DFT results

Pd3Te2 (Cmcm, #63), crystal structure from r2SCAN, cell edges a, c, b in order of increasing length by r2SCAN+SOC + Boltzmann transport with a constant mean free path (remark: the same calculation in r2SCAN missed its lab check; so anisotropic that a polycrystal's value can lie far from the mean) => apparent charge-carrier density from the modulus of the mean Hall constant at 295 K 4.01 ×10²² cm⁻³, Hall mobility at 295 K divided by the mean free path in nm 1.13 cm²/Vs
tetragonal P4mm PbTiO3(001) ferroelectric capacitor with V(001) electrodes under short-circuit boundary conditions, 16 cation planes thick, ending in TiO2 below and PbO above, bcc V strained to fit the film, abrupt single-domain model, polarized toward the top interface by r2SCAN+rVV10 (remark: not checked against measurements; the electrode is strained by up to 7.9%; carriers spilled into the film in r2SCAN+rVV10, so barriers and fields reflect a pinned band edge, not the interface) => out-of-plane polarization ratio P_mid-film/P_bulk 105 %
isolated neutral O–Ti atom pair, ΔE = E_pair − ΣE_atom, lowest electronic state identified by scalar-relativistic Hartree-Fock (remark: not checked against measurements) => interaction energy ΔE_int at 0.9 Å 38.65 eV, interaction energy ΔE_int at 1 Å 21.61 eV, interaction energy ΔE_int at 1.1 Å 11.46 eV, interaction energy ΔE_int at 1.2 Å 5.121 eV, interaction energy ΔE_int at 1.3 Å 1.166 eV, interaction energy ΔE_int at 1.4 Å -1.140 eV
an isolated pair of neutral Tc and La atoms, lowest electronic state found, relative to the separate atoms by scalar-relativistic ωB97M-V (remark: not checked against measurements) => interaction energy ΔE_int at 1.4 Å 32.81 eV, interaction energy ΔE_int at 1.5 Å 17.66 eV, interaction energy ΔE_int at 1.6 Å 8.233 eV, interaction energy ΔE_int at 1.8 Å -0.738 eV, interaction energy ΔE_int at 2 Å -3.149 eV
beta-Si3N4 (P63/m), B on Si's site next to a vacancy of N, charge 0, Cs symmetry, local vibrational mode: the only one, mainly a stretch of N-B by r2SCAN (remark: may lie within the host's longitudinal optical band) => harmonic wavenumber 1171 cm-1, harmonic wavenumber ν̃ after ¹¹B → ¹⁰B isotope substitution of the defect boron atom 1201 cm-1, harmonic LVM frequency for ¹⁵N instead of ¹⁴N at one nitrogen located 1.47 Å from the defect boron 1161 cm-1
amorphous InGaZnO4 of low density (4.75 g/cm³), H atom (neighbours Ga at 1.62 Å (which has 3 O), Zn at 1.88 Å (3 O); nearest O at 2.55 and 2.59 Å) at an O vacancy holding two H (charge 0; as two H on metals; the missing O was bonded to 2 In, 1 Ga and 1 Zn; nearest metals In at 2.0 Å, Ga at 2.3 Å, In at 2.5 Å, Zn at 2.5 Å and Zn at 3.4 Å) by LAK on r2SCAN geometries (remark: such values missed their lab check, which had only other elements; a learned potential made the glass) => C_Q(²H) 0.070 MHz, electric field gradient asymmetry parameter 0.19
6R-calcium digermanide, at the r2SCAN equilibrium geometry by HSE06 => Fermi velocity averaged over the Fermi surface 5.24 ×10⁵ m/s
α-cristobalite SiO2(101) with 4.9 single silanols per nm², reaction O-Hf(NEtMe)3* + H2Se → O-Hf(NEtMe)2(SeH)* + HNEtMe (co-reactant's ligand exchange; following O-H* + Hf(NEtMe)4 → O-Hf(NEtMe)3* + HNEtMe; the grafted Hf is bonded to one O and one OH of the surface), 1.63 nm² cell by RPBE//r2SCAN+rVV10 (remark: not checked against measurements; includes a rearrangement after desorption; other bonds change too) => product desorption energy -2.03 eV
gaseous GaH3(NMe3), name: trihydrido(trimethylamine)gallium by CCSD(T)//ωB97X-D3(BJ) (remark: not checked against measurements; the ion is at best metastable) => vertical detachment energy of the anion (weakly bound fragments) 1.03 eV
clean InAs(110) with adsorbed H2S, molecular adsorbate, areal density 0.64 nm⁻² by r2SCAN+rVV10 => Bader net charge on the adsorbed molecule or its fragments 0.03 e, ΔE_vac on adsorption -0.11 eV
Mo/ZrN(100) (single adatom, bare surface) by r2SCAN+rVV10 (remark: this method missed its lab check on metal adatoms; the program warned about an electronic state) => adsorption energy relative to the free atom (negative = bound) -2.611 eV
uncovered (110) face of molybdenum, surface Mo atom (bonded to H and 10 Mo, and to C of the adsorbate; level with the adsorbate-free surface's top heavy atom; one of 2 alike) beside the adsorbed product of the step NMe2* → MeN=CH2* + H* (earlier: NMe2 is adsorbed alone), 0.89 nm⁻² coverage by PBEsol ΔSCF on r2SCAN+rVV10 geometries (remark: its lab check passed, but had no case like this; the product may have lower forms) => Mo 3d5/2 binding energy (referenced to the Fermi level, calibrated to one measured line) 227.72 eV, Mo 3d5/2 core-level shift with respect to the substrate line -0.18 eV
amorphous indium gallium oxide (In:Ga = 1:1) with self-trapped holes forming a peroxide defect of charge +2, on atoms up to a few Å from a valence-band-edge O atom initially bound to Ga at 1.88 Å and to In at 2.06 and 2.08 Å by HSE06 (remark: a learned potential made the glass; not checked against measurements, and a related check on crystals missed; one site in one model) => transition level (0/+2) below E_c 1.69 eV, transition level (0/+2) above E_v 0.87 eV
amorphous In-Ga-Zn oxide (In:Ga:Zn = 3:1:1), O atom (bonded to 2 In and 1 Zn; 3.30 Å from the defect) at an O vacancy (charge 0; the missing O was bonded to 3 In; nearest metals In at 1.7 Å, In at 2.0 Å, In at 2.6 Å, Zn at 3.3 Å and In at 3.6 Å) by HSE06 on r2SCAN geometries (remark: such values missed their lab check; a learned potential made the glass) => ¹⁷O QCC (C_Q) -5.34 MHz
dissociative attachment of an electron to an isolated Cd(OH) molecule yielding OH⁻ and atomic Cd by CCSD(T)//ωB97X-D3(BJ) (remark: not checked against measurements) => 0 K thermochemical threshold energy -0.47 eV
Ge (Fd-3m) with B on 1.56% of the Ge sites (6.8×10²⁰ cm⁻³), periodic array of neutral dopants, at the undoped r2SCAN lattice, no spin-orbit coupling, conduction band edge taken at L by TASK on r2SCAN geometries (remark: not checked against measurements) => Fermi level penetration into the valence band (rigid bands of the pure host, same hole density) 0.361 eV, DOS(E_F) of the pristine host under equivalent rigid-band hole doping 3.1e+21 per eV per cm³
Cu native-oxide surrogate, Cu2O(100) with 5.6 bridging OH per square nanometer, reaction [C5H7O2]* + Ru(EtCp)2 → EtCp* + [C5H7O2]Ru(EtCp)* (Ru(EtCp)2 = bis(ethylcyclopentadienyl)ruthenium) at a full inhibitor layer of acetylacetone (enol) (bound by Hacac + OH* → C5H7O2* + H2O; 2.8 per nm²), 10 Pa gas pressure, 1.43 nm² cell by transition-state theory on optB88-vdW//r2SCAN+rVV10 (remark: not checked against measurements; from a constrained structure, not a true saddle; the constraint may raise the top; the product can fall back, so it assumes a further step that takes 1 s; with estimated vibrations) => log10 of net reaction events per site per second at 150 °C, disregarding competing reactions -32.1, log10 of net reaction events per site per second at 250 °C, disregarding competing reactions -28.5, log10 of net reaction events per site per second at 350 °C, disregarding competing reactions -26.1
CH2CCCHCHC* → CHCCCHCHC* + H* on Ni/Si-terminated NiSi(111) by harmonic transition-state theory on r2SCAN+rVV10//rev-vdW-DF2 (remark: the same calculation in rev-vdW-DF2 missed its lab check on barriers) => base-10 logarithm of the forward reaction rate constant in s⁻¹ at 200 °C -1.3, base-10 logarithm of the forward reaction rate constant in s⁻¹ at 300 °C 1.3, base-10 logarithm of the forward reaction rate constant in s⁻¹ at 400 °C 3.1, log10 k_b (s⁻¹ per site, unit coverages) at 300 °C -0.2
single cobalt atom on free-standing graphene with a C monovacancy under a 4% biaxial tensile strain, at the energy maximum along the penetration reaction coordinate by r2SCAN+rVV10 => atom–sheet distance, measured from the sheet's mid-plane 0.00 Å, Bader charge of Co 0.56 e, minimum Co–C distance 1.72 Å, E_def of the sheet 0.21 eV
FE-phase ZrO2 (Pca21) with [Sr] = 6.25% of cation sites, compensating [V_O] = 3.12% of O sites and the dopants filling consecutive cation c-planes one by one, σ = 0, Zr30Sr2O62 supercell by r2SCAN+rVV10 => effective coordination number of Sr 6.5, d_mean(Sr), bond length 2.459 Å, effective coordination number of Zr 6.5, d_mean(Zr), bond length 2.139 Å, effective coordination number of O 3.3, d_mean(O), bond length 2.143 Å
reaction 3/2 Co(s) + O2(g) → 1/2 Co3O4(s) by optB88-vdW//rev-vdW-DF2 (remark: not checked against measurements) => electronic energy change of the reaction, ΔE -4.46 eV, Gibbs free energy of reaction at 200 °C and 1 bar partial pressure of each gas -3.46 eV, Gibbs free energy of reaction at 300 °C and 1 bar partial pressure of each gas -3.26 eV, Gibbs free energy of reaction at 400 °C and 1 bar partial pressure of each gas -3.07 eV
monoclinic zirconium dioxide, F–H complex (F_i–H_i), charge +1, spin 1/2, about C1 symmetry, nucleus: Zr with 7 O at 2.05 to 2.28 Å, 4.29 Å from the atom with the most spin by DD-PBE0 on HSE06 geometries (remark: the isotropic part lacks core polarization) => ⁹¹Zr dipolar hyperfine term T (A∥ = a_iso + 2T) -2.94 MHz
amorphous 1:1:2 indium-gallium-zinc oxide, In atom (with a share of the trapped electrons; neighbours O at 2.10, 2.15 and 2.23 Å; nearest metal Zn at 2.78 Å; 1.76 Å from the defect) at an O vacancy (charge 0; the missing O was bonded to 1 In and 2 Zn; nearest metals In at 1.8 Å, Zn at 1.8 Å, Zn at 2.2 Å, Zn at 2.8 Å and In at 3.4 Å) by r2SCAN (remark: not checked against measurements; a learned potential made the glass; with the core hole its sign may differ) => ΔE_B(In 1s, initial state) with respect to the pristine-film In average 0.19 eV, defect-induced initial-state shift in the In 1s binding energy of the same atom 0.31 eV
Si42C10O64 model of amorphous silicon oxycarbide containing 9 at.% carbon and no hydrogen, one Kr atom, most favorable site in one cell, center to nearest glass atom 3.57 Å before insertion, shortest contact after insertion 3.57 Å for Kr–O by r2SCAN+rVV10 (remark: not checked against measurements; the glass is a bond-switching model) => insertion energy (from the gas phase, negative when bound) -0.32 eV, zero-point energy correction to the solution energy 0.01 eV
the gas-phase reaction CH3CH(CH3)NC(CH3)NC(CH3)CH3 → CH3CH(CH3)NCCH2 + CH3C(CH3)NH by ωB97M(2)//PBE0-D3(BJ) (remark: not checked against measurements) => ΔH_298K of reaction 131.7 kJ/mol
HfO2 on In-terminated InAs(001), Hf atom (bonded to 6 O at 2.01 to 2.28 Å; 4.3 Å into the amorphous HfO2 from the interface) in a stack by HSE06 (remark: one small model of the interface) => IAO atomic charge of hafnium in the electronic ground state 1.54 e
the gas-phase dissociative electron attachment e⁻ + GeHEt2 → GeHEt + C2H5⁻ by B2GP-PLYP-D3(BJ)//ωB97X-D3(BJ) (remark: not checked against measurements) => 0 K thermochemical threshold energy 2.31 eV
monoclinic hafnia (P21/c, #14), C–S complex (CO–SO), defect charge -2, O_4c and O_3c sites, C1 point symmetry by HSE06 at r2SCAN's lattice => ⟨d(C–Hf)⟩ over 4 Hf neighbors of the defect C 2.118 Å
amorphous 2:2:1 indium-gallium-zinc oxide, O atom (bonded to 2 Ga and 1 Zn; 3.75 Å from the defect) at interstitial H (charge -1; as H on metal; nearest metals Zn at 1.9 Å, In at 1.9 Å, In at 2.1 Å, In at 3.2 Å and In at 3.3 Å) by HSE06 on r2SCAN geometries (remark: such values missed their lab check; a learned potential made the glass; usually not the lowest form at this charge) => ¹⁷O QCC (C_Q) 6.26 MHz
zinc-blende gallium(III) arsenide (F-43m, #216), substitutional Be on the Ga site (BeGa), charge state -1, free-carrier scattering neglected, defect concentration 1 × 10²⁰ cm⁻³ by r2SCAN + T-matrix and Boltzmann transport (remark: this method missed its lab check on dopants that give free carriers; the defect's scattering is probably a little low) => thermal conductivity (lattice part, 200 K) 49.0 W/(m K), thermal conductivity (lattice part, 400 K) 24.9 W/(m K), thermal conductivity (lattice part, 600 K) 16.5 W/(m K)
m-Hf0.5Zr0.5O2 (space group P21/c) with substitutional La at 6.25% and Al at 6.25% of cation sites plus charge-compensating vacancies at 3.12% of O sites, zero external stress, random alloy modelled by one Hf14Zr14La2Al2O62 SQS by r2SCAN+rVV10 (remark: not checked against measurements) => pseudocubic lattice parameter, shortest axis 5.118 Å, intermediate pseudo-cubic cell parameter 5.199 Å, longest cell edge in the pseudocubic setting 5.287 Å
zinc-blende GeSi, substitutional Ba on the Ge site (BaGe) by DD-RSH-CAM (remark: a charge may not be stable; not converged with the cell's size) => double acceptor level (−2/−1) above E_v 0.77 eV, double acceptor level (−2/−1) below E_c 0.23 eV